First-principles data

NiRhF6 [R-3, rhombohedral], (0001) slab, terminated by 3 F, with Rh beneath, from the bulk band edges / HSE06 / electron affinity (EA) 8.33 eV
cubic BaSnO3 [Pm-3m, cubic], substitutional dysprosium impurity at the barium site (Dy_Ba), in the growth that favours it most / r2SCAN with HSE06 band edges (remark: further charges may be stable) / defect formation energy at mid-gap -0.10 eV
CuBS2 [P21], (001) surface, ending in CuS over B, from the bulk band edges / HSE06 / electron affinity (EA) 3.95 eV
Mg2CdZnS4 [I-42m, tetragonal], substitutional fluorine impurity at the sulfur site (F_S) / r2SCAN with HSE06 band edges / unpaired-spin count for q = +1 0.00 / unpaired-spin count for q = 0 1 / unpaired-spin count for q = -1 0.00
Nd3TaO7 [C2221, orthorhombic], (110) slab, O-terminated, with O and 2 O beneath, from the bulk band edges / HSE06 (remark: 4f levels left out) / ionization energy 7.50 eV
MgSn2O3 [Pnma], (101) surface, ending in Sn (out of SnO) over O (out of Sn2O), Sn, O, Mg, O, 2 Sn (out of Sn2O), O (out of SnO) and O / r2SCAN / isotropic part of the surface stress tensor (positive for tension) 0.7 N/m
Cr6C2N [P-31m, trigonal], (10-11) slab, Cr-terminated, with Cr and C beneath / r2SCAN / specific surface energy 2.11 J/m2
w-AlN, defect pair of a substitutional zirconium impurity at the aluminum site and a substitutional boron impurity at the aluminum site (Zr_Al–B_Al) / r2SCAN (remark: some electrons of B_Al–Zr_Al(-2) may be the host's own) / transition level ε(-/2-) measured from the VBM 4.94 eV
CaNi4Sn2 [I4/mcm, tetragonal], dilute Si impurity / r2SCAN (remark: it replaces Sn; with a chemical potential of -0.72 eV for the replaced atom) / solution enthalpy referenced to the pure solute element -1.23 eV
Cu2CdSiSe2S2 [C2, monoclinic], silicon-site vacancy (V_Si) / r2SCAN with HSE06 band edges / unpaired-spin count for q = +2 0.00 / unpaired-spin count for q = +1 1 / unpaired-spin count for q = 0 0.00 / unpaired-spin count for q = -1 3 / unpaired-spin count for q = -2 0.00 / unpaired-spin count for q = -3 1
Cr4As3 [Cm, monoclinic], (001) slab, Cr-terminated, with CrAs beneath / r2SCAN / vacuum work function 3.80 eV
orthorhombic Ru2Si3, substitutional gallium impurity at the silicon site (Ga_Si), site 8d at 0.13 0.4 0.4, in the growth that favours it most / r2SCAN with HSE06 band edges / formation energy (charge 0, Fermi level at VBM) 0.69 eV / formation energy (charge -1, Fermi level at VBM) 0.69 eV
Zr5C4O [R-3m, rhombohedral] / r2SCAN / E_form -1.39 eV per atom
2H-MoS2 [P63/mmc], F on S's site next to a vacancy of S / HSE06 / binding energy of the complex (positive means attraction) for E_F = E_v + E_g/2 0.30 eV / binding energy of the complex (positive means attraction) for n-type limit, E_F = E_c 0.07 eV / binding energy of the complex (positive means attraction) for neutral defects 0.30 eV
YB3O6 [Ibam, orthorhombic], (100) slab, terminated by 2 O, with B beneath / r2SCAN / calculated surface bandgap E_g 4.97 eV
BiCuO2 [C2/m, monoclinic], (111) slab, O-terminated, with O and Bi2Cu2 beneath / r2SCAN / outward shift δz of outer O atoms with respect to mid-slab -0.93 Å
Ca3Tl [Fm-3m], (111) surface, ending in half a plane of Ca over Tl / r2SCAN / vacuum work function 2.70 eV
perovskite KNiF3 [Pm-3m, cubic], (110) slab, terminated by half a layer of F, with KNiF beneath / r2SCAN+U / outward shift δz of outer F atoms with respect to mid-slab -0.26 Å
β-Si3N4 [P63/m], C on N's site next to Si on N's site / PBE0 (remark: the host may rearrange around C_N–Si_N(+4); C_N–Si_N(+4) may not be converged; the host may rearrange around C_N–Si_N(+2)) / transition level ε(4+/2+) measured from the VBM 0.43 eV
Cu2Sb2Se5 [C2/m] / r2SCAN+rVV10 / electronic density of states N(E_F) with SO coupling 0.53 per eV per atom
ZnBe3Se4 [P-43m, cubic], beryllium-site vacancy (V_Be) / HSE06 / transition level ε(-/2-) measured from the VBM 1.09 eV / transition level ε(-/2-) measured down from the CBM 2.47 eV
monoclinic HfO2 [P21/c, monoclinic], defect pair of an oxygen-site vacancy and a substitutional calcium impurity at the hafnium site (V_O–Ca_Hf) / r2SCAN / minimum energy found with respect to the nearest pair for charge 0 and defect–defect distance 3.57 Å 0.76 eV / minimum energy found with respect to the nearest pair for charge 0 and defect–defect distance 3.73 Å 1.02 eV / minimum energy found with respect to the nearest pair for charge 0 and defect–defect distance 3.92 Å 0.87 eV / minimum energy found with respect to the nearest pair for charge 0 and defect–defect distance 4.28 Å 0.98 eV / minimum energy found with respect to the nearest pair for charge 0 and defect–defect distance 4.52 Å 0.92 eV / minimum energy found with respect to the nearest pair for charge 0 and defect–defect distance 4.77 Å 0.86 eV
Na2Mg2FeH8 [Pbam, orthorhombic], (100) slab, terminated by 2 H, with H beneath / r2SCAN / specific surface energy 0.61 J/m2
C10H10N8Ni [P-1], (110) surface, ending in H over half a plane of C6H4N6, C, HN, C, H, Ni, H, N, CHN, H, CH, C3HN2, C3HN2, CH, H, CHN, N, H, Ni, H, C, HN, C, H, C6H4N6, H, C and N / r2SCAN+rVV10 / outward shift δz of outer H atoms with respect to mid-slab -0.30 Å